DFT results

Task: estimate the DFT (r2SCAN) result for Li5RhO4 in C2/m.
Answer: mean distance from the Rh site to its 4 nearest neighbours 1.961 Å